[r²SCAN + harmonic transition-state theory] TaN (P-6m2), Br migration by the interstitial mechanism, at rest Br takes a site of N and pushes that atom out, in the fastest direction, along [001] (remark: not checked against measurements; the small cell strains the interstitial, raising its energy; the small cell strains the saddle, raising its energy; a lower path may have been missed; most of the impurity would be trapped at vacancies, so a measured diffusivity would be lower; reaching this path from the most stable site may cost more): log10 of the diffusivity in m²/s (100 °C) = -79.5, log10 of the diffusivity in m²/s (400 °C) = -47.0, log10 of the diffusivity in m²/s (800 °C) = -32.1, activation energy of diffusion (Arrhenius slope at 400 °C) = 5.37 eV, log10 of the diffusion prefactor D0 in m²/s (400 °C) = -6.8
[transition-state theory on RPBE//r²SCAN+rVV10] otherwise clean Ge(001)-2×1 under −1.5% in-plane strain, reaction GeH3* → GeH2* + H* (decomposition of an adsorbed fragment; the group's H moves to a surface Ge atom that is three or more bonds from its site) at the two atoms of one dimer (Ge-GeH3 and Ge-H), A = 2.48 nm² per surface cell (remark: r2SCAN+rVV10 missed its lab check on barriers; a lower path may exist): log10 of the rate constant of crossing the barrier in s⁻¹ (300 °C) = 1.4, log10 of the rate constant of crossing the barrier in s⁻¹ (400 °C) = 3.0, log10 of the rate constant of crossing the barrier in s⁻¹ (500 °C) = 4.2
[harmonic transition-state theory on optB88-vdW//rev-vdW-DF2] Co(CO)4* ⟶ Co(CO)3* + CO* on Al/Co-terminated CoAl(110) with an H areal density of 4.4 atoms per nm², in-plane cell area 0.91 nm² (remark: the same calculation in rev-vdW-DF2 missed its lab check on clean surfaces' barriers; may be too fast, as any rise to the separated fragments isn't counted): log10 of the reaction probability per collision from the gas (300 °C, if the layer doesn't block it) = 0.0
[PBEsol ΔSCF on HSE06 geometries] a-Al2O3/a-InGaZnO4 stack, added F atom (bonded to 2 Al at 1.85 to 2.01 Å with an angle of 152°; 4.9 Å into the amorphous Al2O3 from the interface) at an O vacancy with added 2 F (charge 0; 2.4 Å into the amorphous Al2O3 from the interface) in a stack (remark: atoms' shifts narrowly missed their lab check; one small model of the interface): core-level F 1s binding energy (on a scale that puts the mean O 1s line of the amorphous Al2O3 at 531 eV, calibrated to one measured line of each element) = 685.17 eV
[PBE0-D3(BJ) on r²SCAN+rVV10 geometries] hydrogenated amorphous silicon carbide (SiC:H) with 42% H (modelled as Si40C44H60), reaction Si-CH3 + H2S → Si-SH + CH4 of one molecule with one Si-CH3 bond, at one 1.88 Å bond picked as typical, with the attacked Si bonded to 4 C, and the leaving C to 3 H and 1 Si at angles of 106°, 108° and 120° to the bond (remark: barely checked against measurements; the glass is a bond-switching model; probably about 0.2 eV too low, to judge by coupled cluster on molecules): transition-state energy (relative to the free gas and the empty glass) = 2.03 eV, activation barrier (from the molecule's lowest state beside the bond) = 1.75 eV
[r²SCAN+rVV10] amorphous SiO2 with an areal fluorine density of 4.1 atoms/nm², etch step (*O)3SiF + CF4(g) → (*O)2SiF2 + *OCF3 (CF4 breaking the Si-O back bond), cleavage of the 1.64 Å bond of the Si initially coordinated by F at 1.56 Å and O at 1.61, 1.62 and 1.64 Å, cell area 1.45 nm² (remark: one patch of a glass that a learned potential made; one site of one small amorphous model; the surface is metastable, as it has a lower form): change in the cell's outward dipole (at the transition state, from the surface before the step) = -0.26 e Å, change in the cell's outward dipole (with the products adsorbed, from the surface before the step) = -0.06 e Å
[r²SCAN on PBEsol geometries] Ta (Im-3m, No. 229), substitutional Ga (Ta site) at the 1/2⟨111⟩ dislocation of screw character, Burgers vector b = 1/2⟨111⟩, ξ = ⟨111⟩, linear defect density of 1 per 8.5 Å (remark: this method missed its lab check): binding energy to the dislocation (positive if they attract) = 0.35 eV
[DFT-r2SCAN] amorphous In-Ga-Zn-O (In:Ga:Zn = 4:1:1), O atom (neighbours Ga at 1.91 Å (which has 3 O), In at 2.20 Å (6 O), In at 2.22 Å (5 O), In at 2.31 Å (6 O); 2.61 Å from the defect) at an O vacancy with one H 3.5 Å away (charge -1; as H on metal; the missing O was bonded to 2 In and 1 Ga; the metals nearest to the vacant site are In at 1.7 Å, In at 1.8 Å, In at 2.1 Å, In at 3.0 Å and In at 3.6 Å) (remark: such values missed their lab check; a learned potential made the glass; it may ionize in a larger cell; metals trap two of the electrons, and in HSE06 such forms are almost never as stable as charge +1): quadrupole coupling C_Q of ¹⁷O = -0.97 MHz, field-gradient asymmetry η = 0.64